Simulation summary

adsorbed AlF<sub>2</sub> on Rh(111) was studied in optB88-vdW//rev-vdW-DF2 (remark: the same calculation in rev-vdW-DF2 missed its lab check), where its E<sub>f</sub> [reference phases: Al(s), HF(g), H<sub>2</sub>(g)] equals -4.33 eV.
Within r2SCAN+rVV10, rock salt ZnO with Sr on 25% of the cation sites (stress-free, one quasi-random Zn36Sr12O48 cell) is found to have a mean Bader net atomic charge on zinc of 1.28 e, a mean Bader net atomic charge on strontium of 1.54 e and a mean Bader net atomic charge on oxygen of -1.34 e.
Within r2SCAN+rVV10, P42/nmc-phase Hf<sub>0.5</sub>Zr<sub>0.5</sub>O<sub>2</sub> whose cation sites are 6.25% Sm and whose O sites are 1.56% vacant, the vacancies compensating the dopant (stress-free, one quasi-random Hf15Zr15Sm2O63 cell) (remark: not checked against measurements; the tetragonal cell is distorted, and is tetragonal only on average) is found to have a bulk modulus K (VRH) of 193 GPa and a Hill-averaged shear modulus of 67 GPa.
Within ωB97M-V/C-PCM//B3LYP-D4, the aqueous cleavage of the Si-C bond of Si(OH)3-C(SiH3)3 (a cluster model of SiC or SiCO) by F⁻ (3 further explicit waters, etchant at 1 mol/L, an alternative to the lowest path found, associative path) (remark: this method missed its lab check) is found to have an overall free-energy barrier ΔG‡ (25 °C, largest climb from the reactants or any earlier minimum) of 74.8 kJ mol⁻¹.
Interstitial Ir in alpha-quartz SiO2 (P3221) (net spin 0 μB at charge -1 and 1 μB at charge -2, in a metastable form at charge -2) was studied in HSE (remark: one vibration describes it poorly; such barriers missed their lab check, and real ones can be far lower), where its ΔE<sub>b</sub> for electron capture, q = -1 (classical, from potential energy curves along the configuration coordinate) equals 0.81 eV.
Within PBEsol on HSE06 geometries, a substitutional zinc dopant adjacent to a substitutional zinc dopant in Si (silicon) (charge +1, spin 1/2, about C2h symmetry, nucleus: Si with 3 Si at 2.33 to 2.36 Å and 1 Zn at 2.41 Å, 4.05 Å from the atom with the most spin, mean of 4 alike) (remark: probably depends on the cell's size; sensitive to the k-mesh) is found to have a net spin within the atom's Voronoi cell of 0.026 electrons.
the gas-phase protolysis SiH3N(CH3)2 + HCOOH → SiH2(N(CH3)2)(OCHO) + H2 was studied in PBE0-D3(BJ)//ωB97X-D3(BJ), where its 298 K reaction enthalpy equals -91.9 kJ mol⁻¹.
An O atom (bonded to 2 Si of the surface; accepting an H bond from O) of reacted H2O2 (split into O (on Si), OH (on Si) and H2O (with OH from the slab, with no bond to the surface)) on Si0.5Ge0.5(100), with OH on each dimer's Si and H on its Ge, on alternate sides of the row (coverage 0.82 per nm²) was studied in HSE06 ΔSCF on r2SCAN+rVV10 geometries (remark: not checked against measurements; one random arrangement of the alloy; other products may be lower), where its O 1s BE shift (ref. O bound to H and O in H<sub>2</sub>O<sub>2</sub> gas) equals -5.12 eV.
polar orthorhombic (Pca21) ZrO2 with Ca on 6.25% of the cation sites and compensating vacancies on 3.12% of the O sites (stress-free, one quasi-random Zr30Ca2O62 cell) was studied in HSE (remark: the polar phase is strongly distorted), where its mean static dielectric constant at fixed strain equals 31.4, its ε<sub>aa</sub>(0) at fixed strain, a being the long axis equals 22.8, its ε<sub>22</sub>(0), electronic plus ionic, at fixed strain equals 30.3 and its ε<sub>c</sub> at fixed strain (static, polar axis) equals 41.2.
Within LAK on r2SCAN geometries, an O atom (bonded to 1 In and 2 Ga; 3.19 Å from the defect) at interstitial H (charge +1; as a hydroxyl; nearest metals Ga at 2.4 Å, Ga at 2.6 Å, In at 2.7 Å, In at 2.8 Å and In at 2.8 Å) in InGaZnO<sub>4</sub> in the amorphous state (remark: such values missed their lab check; a learned potential made the glass; the sign means little, as η is near 1) is found to have a C_Q (e²qQ/h) of ¹⁷O of -3.69 MHz.
gaseous Pd(OAc)2 (name: bis(acetato)palladium) was studied in ωB97M-V//ωB97X-D3(BJ), where its palladium 4d content of the orbital containing the added electron in the relaxed negative ion equals 65 %, its oxygen 2p content of the orbital containing the added electron in the relaxed negative ion equals 30 % and its √⟨r²⟩ of the excess-electron orbital at the anion's equilibrium structure equals 1.6 Å.
Al migration by the vacancy mechanism in TiN (Fm-3m) (on N's site, paired with a vacancy of N) was studied in PBEsol on r2SCAN geometries (remark: not checked against measurements; activation energies built on it missed their lab check), where its migration barrier in all three dimensions equals 2.12 eV and its highest saddle-point energy for solute jumps, relative to the most stable solute–vacancy pair equals 1.25 eV.